nickel carbide (Ni3C) (P6322, hexagonal) (+1.5% biaxial strain in the (10-10) plane) was studied in hybrid DFT (HSE06), where its DOS within ~0.2 eV of E_F equals 0.384 states/eV per atom, its total energy per atom referenced to zero strain equals 3.852 meV atom⁻¹ and its mean in-plane stress σ_∥ (positive = tensile) equals 4.469 GPa.
SrLaZn2Si2 (P-3m1, trigonal) (+2.25% biaxial strain in the (0001) plane) was studied in DFT (r2SCAN), where its DOS within ~0.2 eV of E_F equals 0.374 states/eV per atom, its total energy per atom referenced to zero strain equals 11.24 meV atom⁻¹ and its mean in-plane stress σ_∥ (positive = tensile) equals 3.381 GPa.
V2Au (C2/m, monoclinic) was studied in DFT (PBEsol), where its DOS within ~0.2 eV of E_F equals 0.986 states/eV per atom, its VRH shear modulus G equals 62.35 GPa, its E_Hill equals 168.7 GPa, its Poisson's ratio ν_H in the Hill approximation equals 0.353, its polycrystalline longitudinal sound velocity equals 4.872 km/s and its v_t (polycrystal) equals 2.322 km/s.
Tl3GaAlSb5 (Imm2, orthorhombic) (+1.6% biaxial strain in the (010) plane, other dimensions held) was studied in OFR2, where its DOS within ~0.2 eV of E_F equals 0.072 states/eV per atom.
Within rMS-RPBEl, CaCuAs (P63/mmc) is found to have a DOS within ~0.2 eV of E_F of 0.115 states/eV per atom.
Within r2SCAN+SOC, Zr2InN (P63/mmc) (+0.5% uniaxial strain along [0001]) is found to have a DOS within ~0.2 eV of E_F of 0.405 states/eV per atom, a total energy per atom referenced to zero strain of 0.248 meV atom⁻¹ and an applied uniaxial stress (σ > 0 for tension) of 0.862 GPa.
SnSb3 (R-3m, rhombohedral) was studied in DFT (PBEsol), where its DOS within ~0.2 eV of E_F equals 0.380 states/eV per atom.
Within DFT (r2SCAN), V5Se4 (I4/m, tetragonal) (+0.75% biaxial strain in the (001) plane) (remark: doubtful: the average over energy may be far from the value at the Fermi level itself, and can even change the other way) is found to have a DOS within ~0.2 eV of E_F of 0.690 states/eV per atom.
Within DFT (PBEsol), FeMnPt3Ni (P4mm, tetragonal) (at 6 GPa) (remark: not the ground state) is found to have a DOS within ~0.2 eV of E_F of 1.312 states/eV per atom, a spin polarisation of the electronic states near the Fermi level of 20.11 %, a largest atomic spin magnetic moment of 2.749 μB and an orbital part of the moment on the most strongly magnetic element of 0.070 μB.
Within hybrid DFT (HSE06), BaIr2BAs (I4mm) (+1.8% shear strain between [110] and [001]) is found to have a DOS within ~0.2 eV of E_F of 0.213 states/eV per atom.
Within DFT (PBEsol), TiMo2TaSi4 (Pmm2, orthorhombic) (+2.4% biaxial strain in the (100) plane) is found to have a DOS within ~0.2 eV of E_F of 0.494 states/eV per atom and a mean in-plane stress σ_∥ (positive = tensile) of 5.920 GPa.
manganese monoboride (MnB) (Cmcm, orthorhombic) (+1% biaxial strain in the (001) plane) was studied in HISS, where its DOS within ~0.2 eV of E_F equals 0.238 states/eV per atom, its spin polarisation of the electronic states near the Fermi level equals -20.05 % and its largest atomic spin magnetic moment equals 2.930 μB.